ZrSSe (P3m1); rev-vdW-DF2; unit-cell parameter a: 3.709 angstrom; unit-cell edge length c: 5.985 angstrom
NiCo2V3Si3 (#156), neutral vacancy on the Si sublattice (next to 1 Co and 3 Ni), 36-atom simulation cell; GGA-PBE; N(E) within ~0.4 eV of EF: 0.685 states/eV per atom; degree of spin polarisation around EF: 4.75 %; net magnetic moment of the simulation cell (spin only): 1.133 μB; largest single-site spin moment (m_max): 0.435 μB
YLuCl6 (C2); vdW-DF-cx (remark: doubtful: it includes the strain energy of another functional's geometry); enthalpy of formation: -2.55 eV/atom
ScLa (#51); TPSS (remark: doubtful: it includes the strain energy of another functional's geometry); ΔE_mix vs. P63/mmc Sc and P63/mmc La: 42.92 meV/atom
CoPtSi2 (Pmn21), (100) surface, 8.6 Å film; GGA-PBEsol; surface energy: 2.23 J/m²
PtPdSi2 (Pmn21), (100) surface, 8.8 Å film; GGA-PBEsol; mean nearest-neighbour distance: 2.380 angstrom; slab thickness between the outermost nuclei: 7.012 angstrom; closest atom–atom distance: 2.336 angstrom
B2CS (11-20) surface (#160), 8.7 Å thick; WC; theoretical energy gap: 0.55 eV
NiPtGe2 (0 1 0) surface (#14), 8.9 Å thick; GGA-PBEsol; work function φ: 4.76 eV
rock-salt RbCl (Fm-3m), (001) surface, 16.3 Å film; PBE+D3 (remark: doubtful: it includes the strain energy of another functional's geometry); surface energy: 0.20 J/m²
GdPt3 (Pm-3m); r²SCAN; theoretical energy gap: 0.00 eV
zinc-blende BP (F-43m), Hg substituting for B, 1 in 27; HSE (remark: doubtful); net magnetic moment of the simulation cell (spin only): 0.250 μB; largest single-site spin moment (m_max): 0.034 μB
ordered Sn0.125Ge0.875 (#8), Sn-site As, substitution level 1/4; MACE-MPA-0 (machine-learned potential); substitutional energy: -0.11 eV
α-quartz SiO2 (0001) surface, 5.5 Å thick; PBE+D4; ionization energy: 8.33 eV [experiment: SiO2 (amorphous): ionisation energy 9.4 eV]
SnGe2N4 (P21/m), (010) surface, 8.0 Å film; SCAN; conduction band minimum below the vacuum level: 5.58 eV
rock-salt RbBr (Fm-3m), (110) surface, 9.9 Å film; PBE0@PBE; ionization energy: 6.76 eV
FeCo (1 0 0) surface (#65), 5.6 Å thick; GGA-PBEsol; mean nearest-neighbour distance: 2.335 angstrom; slab thickness between the outermost nuclei: 4.130 angstrom; closest atom–atom distance: 2.325 angstrom
Ti5Si3C (P63/mcm), neutral Si-on-C antisite, 36-atom cell, from the pure elements; GGA-PBE (remark: doubtful: it includes the strain energy of another functional's geometry); defect formation energy: 1.84 eV
2H-MoSSe, neutral vacancy on the Se sublattice, 24-atom supercell, referenced to the pure elements; rev-vdW-DF2; defect formation energy: 2.81 eV
VNbC (#156); PET-OMat-S (machine-learned potential); average volume per atom: 12.6 Å^3/atom
NbMoSe4 (P-3m1), neutral Se vacancy (site 3 of 4), 36-atom cell, from the pure elements; optB88-vdW (remark: doubtful: it includes the strain energy of another functional's geometry); defect formation energy: 2.40 eV
Sn2Nb2ZrTa3 (#25); GGA-PBEsol; calculated density: 11.76 g/cm³; mean nearest-neighbour distance: 2.687 angstrom; unit-cell parameter a: 5.266 angstrom; length of lattice vector b: 5.372 angstrom; unit-cell edge length c: 5.278 angstrom; average distance between Nb and its 14 nearest neighbours: 3.088 angstrom
A15 OsNb3, neutral vacancy on the Os sublattice, 32-atom simulation cell; GGA-PBEsol; N(E) within ~0.4 eV of EF: 0.776 states/eV per atom
w-BN (10-10) surface (#186), 6.6 Å thick; HSE06@PBE; conduction band minimum below the vacuum level: 1.02 eV [experiment: BN (cubic, F-43m): electron affinity -0.3 eV]
Si (I-43m), neutral Si vacancy (site 4 of 4), 46-atom cell, from the pure elements; spline MEAM (force field); defect formation energy: 2.54 eV